Simulation summary

[r²SCAN ΔSCF on r²SCAN+rVV10 geometries] HfO₂(1̄11) (monoclinic, hydroxylated, 2.3 terminal OH nm⁻² + 2.3 bridging OH nm⁻²), surface Hf atom (bonded to 6 O, and to O of the adsorbate; 1.6 Å below the adsorbate-free surface's top heavy atom; one of 2 alike) beside the adsorbed product of the step O-H* + Ti(OiPr)4 → O-Ti(OiPr)3* + iPrOH, adsorbate coverage of 0.76 per nm² (remark: its lab check passed, but had no case like this; its calibration, in a metal, may not carry over; the product may have lower forms; less sure for a transition metal in a compound): EB(Hf 4f7/2) (adsorbate-free surface E_vac = 0, calibrated to one experimental line) = 21.44 eV